Relaxed structures from a DFT study of an O vacancy near the interface of GeO2 on Ge(001)

They can include metastable forms and reference structures, such as a clean host or a free molecule. Learned potentials proposed many of the starting structures, and made any amorphous part.

A periodic cell (Ge248H12O125, charge +1, net moment 1 μB), relaxed in HSE06:
385
Lattice="11.3532 11.3532 0 -11.3532 11.3532 0 0.4811 -0.3806 28.5721" pbc="T T T"
H 4.281 9.312 0.021
O -3.123 13.289 -0.002
H -7.014 9.311 0.08
O -6.372 16.187 0.052
O 5.001 16.199 0.137
O 5.829 11.834 0.603
O -5.51 11.869 0.568
O -2.777 19.641 0.709
O -2.748 8.234 0.817
O -8.199 14.177 0.807
O 3.165 14.171 0.851
H -0.203 5.423 1.038
H -0.225 16.784 0.996
Ge 1.98 7.433 1.317
Ge -4.12 12.677 1.329
Ge 7.207 12.711 1.343
Ge 2.058 18.809 1.329
Ge -1.585 20.836 1.299
Ge -1.572 9.457 1.389
Ge -9.373 12.994 1.43
Ge -3.976 18.493 1.385
Ge -7.467 9.188 1.519
Ge 3.813 9.185 1.461
Ge 1.934 13.036 1.46
Ge -7.072 15.383 1.463
Ge 4.266 15.39 1.526
Ge -1.191 15.732 1.546
Ge -1.173 4.359 1.551
Ge -3.891 7.119 1.657
Ge 0.177 2.73 2.745
Ge 2.936 5.622 2.727
Ge 0.18 8.37 2.732
Ge -8.302 11.183 2.726
Ge -2.743 11.179 2.697
Ge 3.009 11.183 2.701
Ge 8.612 11.186 2.659
Ge 0.185 19.747 2.656
Ge 5.718 8.341 2.759
Ge -5.447 14.131 2.795
Ge 0.153 14.127 2.779
Ge 5.891 14.134 2.841
Ge 2.936 16.993 2.773
Ge -5.602 8.359 2.877
Ge -2.725 16.996 2.9
Ge -2.627 5.586 3.036
Ge 7.165 9.832 4.125
Ge -9.844 9.88 4.149
Ge -1.284 12.62 4.107
Ge 10.075 12.608 4.093
Ge 1.547 4.183 4.179
Ge 4.4 6.91 4.23
Ge -4.165 9.856 4.202
Ge 1.513 9.879 4.17
Ge -6.859 12.612 4.156
Ge 4.464 12.598 4.153
Ge 1.532 15.56 4.206
Ge -1.211 18.389 4.201
Ge -4.106 4.155 4.322
Ge -1.154 7.012 4.306
Ge -4.114 15.534 4.267
Ge 4.402 18.263 4.285
Ge -8.334 14.077 5.53
Ge 3.007 14.08 5.536
Ge -2.646 2.679 5.604
Ge -8.401 8.423 5.58
Ge -2.684 8.444 5.596
Ge 2.97 8.416 5.569
Ge 5.84 11.231 5.635
Ge 0.105 11.259 5.611
Ge -2.659 14.065 5.583
Ge -2.699 19.808 5.551
Ge 0.107 22.604 5.601
Ge 0.204 5.555 5.698
Ge -5.508 11.257 5.672
Ge -5.551 16.901 5.684
Ge 0.146 16.949 5.655
Ge 5.809 16.893 5.721
Ge -1.253 4.12 7.042
Ge -4.091 7.015 7.026
Ge -6.964 9.821 7.022
Ge 4.397 9.812 7.015
Ge 10.046 9.841 7.032
Ge 7.274 12.644 7.04
Ge -9.786 12.684 6.966
Ge -4.072 12.677 7.049
Ge 1.563 12.69 6.974
Ge -1.266 15.494 7.027
Ge -4.094 18.373 6.997
Ge 1.573 18.36 7.05
Ge 1.611 6.998 7.065
Ge -1.294 9.846 7.053
Ge -6.963 15.463 7.053
Ge 4.383 15.453 7.065
Ge -2.686 5.573 8.421
Ge -5.522 8.415 8.449
Ge 0.143 8.406 8.446
Ge 5.84 8.411 8.441
Ge -8.386 11.261 8.405
Ge 2.974 11.26 8.396
Ge 0.17 14.088 8.442
Ge -2.695 16.938 8.412
Ge 0.125 19.765 8.444
Ge 0.18 2.718 8.453
Ge 3.006 5.561 8.485
Ge 8.666 11.246 8.493
Ge -2.684 11.261 8.495
Ge -5.514 14.074 8.46
Ge 5.838 14.055 8.455
Ge 2.982 16.916 8.469
Ge -4.103 4.167 9.836
Ge -9.784 9.833 9.829
Ge 1.581 9.835 9.826
Ge -6.965 12.657 9.843
Ge 4.386 12.65 9.847
Ge -4.102 15.535 9.839
Ge -1.237 1.31 9.885
Ge 1.576 4.137 9.895
Ge -6.926 6.984 9.87
Ge -1.282 6.979 9.861
Ge 4.445 6.986 9.878
Ge -4.122 9.834 9.894
Ge 7.232 9.825 9.896
Ge -1.235 12.676 9.884
Ge 1.567 15.494 9.895
Ge -1.289 18.334 9.861
Ge -2.662 2.782 11.249
Ge -2.662 14.144 11.248
Ge 0.182 -0.135 11.287
Ge 3.015 2.717 11.311
Ge 0.136 5.565 11.282
Ge 5.84 5.554 11.302
Ge -8.349 8.437 11.258
Ge -2.693 8.4 11.301
Ge 3.013 8.44 11.254
Ge 8.657 8.394 11.306
Ge -5.584 11.245 11.285
Ge 0.19 11.226 11.277
Ge 5.771 11.241 11.285
Ge 3.007 14.069 11.31
Ge 0.133 16.923 11.286
Ge 5.831 16.9 11.289
Ge 1.586 7.009 12.625
Ge -4.153 12.745 12.576
Ge 7.2 12.739 12.582
Ge 1.585 18.357 12.64
Ge 1.623 1.248 12.713
Ge -1.258 4.156 12.739
Ge 4.423 4.151 12.741
Ge -4.13 6.973 12.712
Ge 7.227 6.976 12.728
Ge -1.222 9.81 12.691
Ge 10.121 9.8 12.7
Ge 1.615 12.605 12.724
Ge -1.26 15.515 12.742
Ge 4.417 15.501 12.738
Ge -6.983 9.838 12.762
Ge 4.372 9.84 12.763
Ge -2.728 11.324 13.899
Ge 8.616 11.313 13.911
Ge 0.216 2.679 14.077
Ge -2.689 5.603 14.146
Ge 2.957 5.611 14.081
Ge -5.579 8.373 14.143
Ge 0.24 8.382 14.122
Ge 5.771 8.377 14.147
Ge 0.205 14.041 14.09
Ge -5.5 14.068 14.146
Ge 5.849 14.069 14.145
Ge 2.962 16.956 14.097
Ge 0.229 19.729 14.132
Ge -2.69 16.953 14.157
Ge -8.368 11.237 14.28
Ge 2.984 11.235 14.281
Ge -4.049 9.864 15.315
Ge 7.28 9.871 15.34
Ge -1.307 12.623 15.393
Ge 10.068 12.603 15.379
Ge 1.616 4.125 15.478
Ge -1.185 6.971 15.535
Ge 1.607 15.479 15.498
Ge -4.101 4.171 15.556
Ge 4.262 7.036 15.608
Ge -6.838 12.62 15.648
Ge 4.506 12.626 15.65
Ge -4.1 15.519 15.566
Ge -1.193 18.319 15.552
Ge 4.27 18.385 15.623
Ge 1.555 9.768 15.731
Ge 1.544 21.127 15.725
Ge 9.142 8.938 16.572
Ge -2.181 8.952 16.561
Ge -0.458 10.784 16.72
Ge 10.875 10.756 16.735
Ge -2.401 2.898 16.767
Ge -2.42 14.257 16.823
Ge 3.33 3.048 16.9
Ge -0.013 5.273 16.867
Ge 5.622 5.462 16.859
Ge -5.328 11.137 16.904
Ge 5.995 11.148 16.933
Ge 3.328 14.402 16.916
Ge -0.02 16.629 16.892
Ge 5.642 16.818 16.885
O -1.26 4.108 17.319
Ge 2.957 8.387 17.299
O -1.265 15.466 17.35
Ge 2.943 19.757 17.284
O 4.488 4.257 17.513
O 4.485 15.617 17.507
H -4.435 11.985 17.811
H 6.899 12.003 17.82
O 6.365 6.465 18.134
H 0.596 5.647 18.197
O -4.939 6.384 18.198
O -2.891 8.775 18.183
O 8.417 8.773 18.191
H 0.596 17.011 18.218
O 8.486 13.513 18.314
O 2.534 2.454 18.362
Ge -6.644 9.718 18.392
Ge 4.683 9.741 18.449
O 10.831 11.432 18.388
O -0.496 11.504 18.358
O -2.929 13.575 18.381
O 2.581 13.808 18.409
O 2.136 7.356 18.568
O 2.079 18.797 18.579
O -7.383 11.061 19.272
O -0.644 7.418 19.386
O 3.944 11.041 19.395
O -0.682 18.809 19.386
O 6.711 15.195 19.55
O -5.824 8.712 19.608
O 1.144 9.64 19.564
O -4.607 15.369 19.625
Ge -4.955 7.209 19.739
Ge 6.341 7.211 19.706
Ge -2.104 8.363 19.675
O 5.543 8.763 19.666
Ge -2.172 19.696 19.687
Ge 0.999 7.92 19.786
Ge 8.24 14.363 19.799
Ge 0.957 19.297 19.829
O 1.086 21.033 19.837
Ge -0.184 10.73 19.877
Ge -3.13 14.44 19.873
Ge 2.575 2.937 20.03
Ge 11.046 10.725 19.951
Ge 2.645 14.34 20.061
O -1.781 4.033 20.23
O 3.811 4.128 20.3
O -1.715 15.374 20.266
O 3.846 15.579 20.302
O 1.063 3.711 20.389
O 7.929 7.417 20.452
O -3.366 7.47 20.454
O -1.555 9.815 20.49
O 9.675 9.793 20.54
O 1.115 15.059 20.454
Ge -5.904 15.825 20.728
Ge 5.516 15.762 20.709
O -5.645 6.121 20.942
O 5.499 6.206 20.869
Ge -7.404 11.595 20.915
O 0.058 0.671 21.017
Ge 3.958 11.58 21.033
O 0.405 11.914 20.974
O -8.572 12.876 21.025
O 2.999 13.017 21.129
O 8.03 13.208 21.098
O -3.384 13.342 21.199
Ge -0.404 3.912 21.286
O -5.816 12.162 21.349
Ge -0.372 15.14 21.348
O 1.301 7.582 21.475
O 5.603 11.942 21.536
O 1.253 18.756 21.462
O -7.819 10.248 21.923
O -0.388 5.433 22.082
O 3.404 10.361 22.143
Ge 6.6 13.247 22.083
Ge -4.851 13.365 22.142
O 5.905 14.841 22.152
O -5.535 14.975 22.209
O -0.354 16.548 22.341
O -0.657 13.882 22.512
O -0.661 2.773 22.579
O -5.636 8.42 22.568
Ge 0.091 12.32 22.634
Ge -0.182 1.114 22.667
Ge 0.51 6.72 22.786
Ge 0.49 17.964 22.821
Ge -6.875 9.517 23.183
Ge 4.487 9.468 23.232
O -0.94 11.106 23.287
O 9.928 11.44 23.334
O 3.322 2.776 23.563
O 1.502 12.4 23.648
O -0.891 18.762 23.619
O -3.586 6.438 23.655
Ge -5.173 7.191 23.746
O -0.799 7.526 23.667
O 7.1 12.875 23.724
O 3.552 14.314 23.717
O 1.149 0.959 23.783
O 1.82 6.198 23.833
O -4.469 13.003 23.783
H 3.825 3.521 23.903
O 1.786 17.627 23.938
O 4.737 17.52 23.984
O -8.058 8.646 24.118
O -6.263 10.832 24.147
H 3.961 15.107 24.077
O 3.367 8.513 24.197
O -3.536 17.278 24.152
O 4.728 5.927 24.274
O -3.361 10.477 24.43
O 5.092 10.727 24.388
Ge 2.069 2.198 24.616
Ge -2.067 6.692 24.584
Ge 3.229 6.842 24.65
Ge -4.747 11.509 24.624
Ge 2.206 13.671 24.602
Ge 3.264 18.325 24.581
Ge 6.481 11.654 24.741
Ge -1.99 17.955 24.733
O 6.28 8.141 24.767
Ge -1.763 11.112 24.831
Ge 6.296 6.362 24.935
O 7.924 10.447 24.9
O 1.012 14.904 24.881
O 1.03 3.538 24.984
Ge 9.663 11.192 25.022
O -1.316 5.182 25.054
O -5.217 8.247 25.147
H -1.784 12.478 25.486
O -1.135 16.709 25.546
O 10.564 9.854 25.601
Ge 7.458 8.896 25.795
O -1.096 9.867 25.835
H 9.543 12.416 25.898
O -2.541 19.183 25.917
Ge -0.146 4.297 26.002
O -2.579 7.548 26.026
O -8.522 12.814 25.994
O 2.85 12.97 26.06
Ge 0.071 15.613 26.145
O -4.82 11.987 26.3
O 3.171 18.13 26.312
O 3.048 6.65 26.371
O 1.596 10.366 26.41
O 6.375 12.229 26.368
Ge -4.205 7.974 26.524
O -9.572 10.134 26.494
O 6.376 6.144 26.656
O -1.005 2.993 26.806
O 0.521 7.82 26.839
Ge 0.165 9.515 26.946
O -0.806 14.301 26.9
Ge 0.264 20.769 26.929
O 0.522 19.052 26.962
Ge -8.623 11.466 27.075
Ge 2.59 11.609 27.091
O 0.73 5.171 27.238
O 6.74 9.547 27.227
O -4.941 6.585 27.261
O 1.128 16.394 27.297
O -7.074 10.752 27.413
Ge 1.667 6.651 27.477
O -4.387 9.412 27.491
Ge -5.339 10.895 27.542
O 4.13 10.875 27.496
Ge 1.855 17.994 27.478
Ge 5.849 11.057 27.567
O -3.248 15.491 27.609
O -3.253 4.328 27.684
Ge -4.438 16.672 28.121
Ge -2.01 3.22 28.241
Ge -1.945 14.492 28.238
Ge -4.41 5.412 28.445
O -0.506 21.274 28.408
O -9.511 11.956 28.492
O 1.726 12.092 28.516
O 8.592 13.001 28.545
O -0.358 9.881 28.568

A periodic cell (Ge248H12O125), relaxed in HSE06:
385
Lattice="11.3532 11.3532 0 -11.3532 11.3532 0 0.4811 -0.3806 28.5721" pbc="T T T"
H -7.031 9.303 0.062
H 4.315 9.311 0.065
O -6.36 16.202 0.144
O 5.007 16.191 0.141
O 5.791 11.918 0.548
O -5.549 11.902 0.577
O -2.777 8.245 0.816
O 3.151 14.188 0.847
O -2.77 19.593 0.808
O -8.199 14.184 0.855
H -0.193 5.44 1.033
H -0.189 16.791 1.026
Ge 2.016 7.424 1.298
Ge -1.592 9.481 1.334
Ge -4.152 12.718 1.317
Ge 7.19 12.712 1.306
Ge 2.013 18.771 1.289
Ge -1.59 20.834 1.326
Ge 1.968 13.003 1.447
Ge -1.171 4.372 1.53
Ge -7.503 9.164 1.493
Ge 3.851 9.168 1.498
Ge -9.39 13.008 1.457
Ge -7.085 15.387 1.532
Ge 4.27 15.384 1.528
Ge -1.17 15.723 1.518
Ge -3.901 7.119 1.661
Ge -3.902 18.473 1.652
Ge 0.189 8.389 2.674
Ge -8.308 11.173 2.717
Ge -2.755 11.198 2.663
Ge 3.045 11.175 2.72
Ge 8.594 11.197 2.654
Ge 0.166 14.102 2.748
Ge 0.189 19.741 2.668
Ge 0.164 2.752 2.76
Ge 2.928 5.639 2.766
Ge -5.451 14.133 2.836
Ge 5.9 14.129 2.835
Ge 2.929 16.99 2.761
Ge -5.624 8.36 2.861
Ge 5.732 8.36 2.859
Ge -2.619 5.592 3.029
Ge -2.619 16.944 3.019
Ge -1.285 12.616 4.091
Ge 10.063 12.614 4.089
Ge 1.536 4.195 4.2
Ge -9.839 9.874 4.153
Ge -4.175 9.866 4.174
Ge 1.514 9.877 4.156
Ge 7.18 9.865 4.173
Ge -6.868 12.601 4.165
Ge 4.484 12.601 4.168
Ge 1.536 15.544 4.191
Ge -4.102 4.159 4.313
Ge 4.394 6.912 4.279
Ge -1.145 7.037 4.275
Ge -4.099 15.515 4.313
Ge 4.392 18.263 4.277
Ge -1.146 18.387 4.268
Ge -8.34 14.077 5.536
Ge 3.012 14.078 5.535
Ge -2.647 2.687 5.606
Ge -8.397 8.421 5.586
Ge 2.957 8.423 5.587
Ge -2.685 8.456 5.572
Ge 0.105 11.255 5.598
Ge -2.645 14.041 5.605
Ge -2.684 19.807 5.569
Ge 0.103 22.606 5.594
Ge 0.194 5.58 5.698
Ge -5.505 11.252 5.671
Ge 5.85 11.251 5.672
Ge -5.543 16.898 5.71
Ge 0.195 16.931 5.691
Ge 5.809 16.896 5.709
Ge -1.255 4.133 7.038
Ge -4.087 7.02 7.01
Ge -6.956 9.816 7.023
Ge -1.296 9.846 7.044
Ge 4.397 9.817 7.024
Ge -9.79 12.683 6.967
Ge 1.564 12.684 6.968
Ge -1.253 15.486 7.036
Ge -4.086 18.374 7.011
Ge -1.295 21.197 7.042
Ge 1.604 7.004 7.079
Ge -4.067 12.661 7.06
Ge 7.284 12.661 7.062
Ge -6.962 15.455 7.063
Ge 4.39 15.454 7.062
Ge 1.604 18.354 7.076
Ge 0.178 2.726 8.448
Ge -2.688 5.58 8.417
Ge -5.513 8.411 8.447
Ge 5.841 8.413 8.447
Ge -8.381 11.259 8.399
Ge 2.972 11.261 8.401
Ge 0.179 14.079 8.449
Ge -2.686 16.933 8.415
Ge 0.137 19.762 8.449
Ge 3.007 5.56 8.488
Ge 0.136 8.411 8.45
Ge -2.678 11.251 8.503
Ge 8.675 11.25 8.501
Ge -5.51 14.065 8.464
Ge 5.841 14.066 8.465
Ge 3.006 16.912 8.488
Ge -4.099 4.177 9.841
Ge -9.77 9.831 9.829
Ge 1.58 9.836 9.831
Ge -6.964 12.651 9.844
Ge 4.387 12.653 9.847
Ge -4.096 15.529 9.839
Ge -1.23 1.316 9.888
Ge 1.575 4.138 9.896
Ge -6.907 6.983 9.882
Ge -1.284 6.979 9.862
Ge 4.447 6.984 9.882
Ge -4.116 9.825 9.898
Ge 7.237 9.827 9.898
Ge -1.23 12.67 9.89
Ge 1.577 15.488 9.897
Ge -1.281 18.33 9.862
Ge -2.658 2.789 11.249
Ge 0.198 -0.131 11.28
Ge 3.015 2.714 11.307
Ge 5.845 5.548 11.299
Ge 0.137 5.568 11.284
Ge -8.34 8.433 11.26
Ge -2.691 8.392 11.307
Ge 3.012 8.438 11.259
Ge 8.663 8.392 11.302
Ge -5.581 11.239 11.283
Ge 0.194 11.223 11.286
Ge 5.772 11.241 11.284
Ge -2.657 14.141 11.251
Ge 3.014 14.067 11.315
Ge 0.14 16.918 11.284
Ge 5.842 16.9 11.303
Ge 1.588 7.006 12.635
Ge -4.154 12.742 12.573
Ge 7.2 12.745 12.574
Ge 1.593 18.35 12.638
Ge 1.627 1.251 12.719
Ge 4.422 4.147 12.735
Ge -1.255 4.161 12.743
Ge -4.121 6.969 12.726
Ge 7.235 6.969 12.722
Ge -1.219 9.802 12.691
Ge 10.139 9.798 12.682
Ge 1.624 12.604 12.726
Ge -1.25 15.511 12.742
Ge 4.422 15.499 12.743
Ge -6.977 9.835 12.763
Ge 4.375 9.838 12.764
Ge -2.728 11.316 13.889
Ge 8.634 11.316 13.876
Ge 0.22 2.688 14.082
Ge 2.965 5.603 14.086
Ge -5.578 8.366 14.144
Ge 0.237 8.379 14.131
Ge 5.777 8.368 14.139
Ge 0.216 14.037 14.093
Ge -5.506 14.064 14.141
Ge 5.849 14.065 14.148
Ge 2.962 16.947 14.101
Ge 0.24 19.728 14.123
Ge -2.685 5.597 14.161
Ge -2.676 16.954 14.153
Ge -8.361 11.236 14.277
Ge 2.991 11.236 14.284
Ge -4.052 9.863 15.307
Ge 7.314 9.861 15.293
Ge -1.298 12.606 15.377
Ge 10.062 12.607 15.361
Ge 1.621 4.126 15.493
Ge -4.096 15.515 15.543
Ge 1.622 15.463 15.512
Ge -4.102 4.16 15.563
Ge -1.184 6.968 15.552
Ge 4.267 7.03 15.612
Ge -1.176 18.318 15.55
Ge 4.271 18.377 15.619
Ge 1.553 9.774 15.728
Ge -6.838 12.618 15.653
Ge 4.518 12.617 15.657
Ge 1.556 21.124 15.716
Ge -2.195 8.948 16.562
Ge 9.169 8.95 16.551
Ge -0.469 10.772 16.724
Ge 10.895 10.777 16.71
Ge -2.411 2.88 16.779
Ge -2.424 14.24 16.786
Ge 3.335 3.046 16.918
Ge -0.013 5.272 16.885
Ge 5.644 5.457 16.854
Ge -5.326 11.133 16.901
Ge 6.041 11.126 16.885
Ge 3.331 14.377 16.948
Ge -0.014 16.619 16.892
Ge 5.633 16.805 16.883
O -1.262 4.098 17.291
Ge 2.952 8.396 17.287
O -1.278 15.46 17.299
Ge 2.955 19.754 17.278
O 4.511 4.249 17.497
O 4.49 15.601 17.521
H -4.429 11.983 17.8
H 6.932 11.97 17.796
O 6.411 6.417 18.147
H 0.578 5.641 18.227
O -4.961 6.414 18.169
O -2.935 8.802 18.173
O 8.432 8.797 18.166
H 0.572 16.985 18.236
O 10.856 11.505 18.339
O -2.934 13.543 18.334
O 8.471 13.509 18.326
O 2.558 2.497 18.407
Ge -6.647 9.727 18.394
Ge 4.733 9.709 18.374
O -0.529 11.492 18.356
O 2.557 13.778 18.42
O 2.094 7.434 18.578
O 2.108 18.772 18.563
O 4.024 11.072 19.241
O -0.669 7.494 19.343
O -7.364 11.084 19.273
O -0.65 18.846 19.334
O -5.834 8.72 19.61
O 5.57 8.732 19.612
O 6.803 15.272 19.583
O -4.54 15.355 19.626
Ge -4.99 7.201 19.73
Ge 6.413 7.209 19.694
Ge -2.153 8.386 19.668
O 1.109 9.72 19.703
Ge -2.119 19.755 19.656
O 1.135 21.065 19.659
Ge 0.963 7.988 19.805
Ge -3.076 14.4 19.837
Ge 8.296 14.372 19.823
Ge 0.985 19.336 19.79
Ge -0.268 10.777 19.914
Ge 11.128 10.784 19.892
Ge 2.666 2.998 20.071
Ge 2.665 14.22 20.104
O -1.646 3.972 20.153
O -1.634 15.308 20.157
O 3.911 4.196 20.28
O 3.909 15.418 20.302
O -3.393 7.451 20.436
O 7.988 7.48 20.437
O 1.186 3.793 20.496
O -1.635 9.838 20.499
O 9.753 9.855 20.48
O 1.193 15.025 20.539
Ge 5.549 15.742 20.724
Ge -5.804 15.817 20.759
O -5.724 6.12 20.905
O 5.663 6.204 20.936
Ge 4.077 11.506 20.917
Ge -7.344 11.6 20.924
O 0.244 0.69 20.961
O 0.165 12.051 20.98
O 2.935 12.809 21.092
O -8.415 12.958 21.074
O -3.306 13.302 21.167
O 8.098 13.281 21.165
Ge -0.348 3.884 21.308
O 5.679 12.076 21.294
Ge -0.344 15.206 21.321
O -5.725 12.081 21.352
O 1.233 7.554 21.471
O 1.248 18.926 21.463
O 3.74 10.048 21.799
O -7.82 10.255 21.91
O -0.452 5.396 22.121
Ge -4.763 13.3 22.128
Ge 6.632 13.274 22.114
O -0.411 16.746 22.08
O -5.449 14.91 22.204
O 5.944 14.881 22.19
Ge -0.024 1.075 22.638
O -0.611 2.707 22.555
O -5.679 8.405 22.589
O -0.667 14.064 22.589
Ge -0.095 12.424 22.662
Ge 0.411 6.728 22.785
Ge 0.42 18.085 22.767
Ge 4.589 9.325 23.153
Ge -6.92 9.506 23.194
O 10.186 11.293 23.242
O -1.242 11.295 23.267
O -0.934 7.545 23.598
O 3.392 14.244 23.635
O -3.712 17.904 23.645
O -0.936 18.904 23.558
O 1.377 1.015 23.674
O 3.434 2.927 23.666
O -3.668 6.412 23.704
Ge 6.037 7.33 23.696
O 1.31 12.353 23.689
O 7.019 12.879 23.745
Ge -5.253 7.167 23.773
O -4.365 12.904 23.758
O 1.681 6.29 23.9
O 1.69 17.648 23.884
O 4.658 6.197 23.966
O 5.136 10.766 24.007
H 3.902 14.955 24.032
O 4.652 17.501 23.964
H 3.949 3.624 24.082
O -8.113 8.637 24.121
O 3.246 8.642 24.076
O -6.299 10.827 24.15
Ge -2.165 18.1 24.547
Ge 2.133 2.276 24.612
Ge -2.134 6.715 24.596
Ge 3.166 6.967 24.555
O -3.423 10.384 24.62
O 7.985 10.362 24.555
Ge 6.608 11.43 24.613
Ge 2.095 13.615 24.604
Ge 3.175 18.303 24.553
Ge -4.78 11.477 24.656
O 0.971 3.537 24.897
Ge -1.816 11.067 24.904
Ge 9.576 11.066 24.865
O 0.963 14.904 24.892
O -1.353 16.62 25.047
O -1.32 5.255 25.111
O -5.332 8.218 25.177
O 6.034 8.284 25.191
O -0.914 9.775 25.624
O 10.457 9.775 25.612
H -1.824 12.341 25.722
H 9.542 12.343 25.68
Ge -0.168 15.689 25.943
Ge -0.128 4.317 25.981
O -2.644 7.614 26.017
O -8.536 12.915 26.048
O 2.793 12.892 26.029
O -2.637 18.959 26.007
O 3.06 6.729 26.284
O -4.934 12.031 26.303
O 6.433 11.972 26.26
O 3.064 18.045 26.278
Ge -4.274 8.006 26.529
Ge 7.09 8 26.528
O 1.673 10.228 26.466
O -9.677 10.264 26.458
O -0.987 3.023 26.797
O -1.02 14.392 26.764
Ge 0.174 9.467 26.921
O 0.493 19.13 26.948
Ge 0.189 20.833 26.913
O 0.465 7.758 26.971
Ge -8.691 11.539 27.086
Ge 2.662 11.514 27.07
O 0.839 5.122 27.202
O 0.787 16.495 27.176
O -4.967 6.61 27.299
O 6.383 6.604 27.282
Ge 1.729 6.63 27.437
O 4.201 10.767 27.422
Ge 1.722 17.973 27.425
O 6.91 9.434 27.515
O -4.467 9.451 27.486
O -7.159 10.785 27.461
Ge 5.939 10.908 27.537
Ge -5.422 10.934 27.556
O -3.249 4.348 27.675
O -3.266 15.695 27.677
Ge -2.003 3.232 28.216
Ge -2.009 14.588 28.204
Ge -4.411 5.415 28.448
Ge -4.422 16.771 28.442
O -0.517 9.932 28.46
O -9.56 12.016 28.52
O 1.807 11.997 28.512
O -2.738 13.017 28.549
O 8.611 13.018 28.547
O -0.51 21.284 28.453
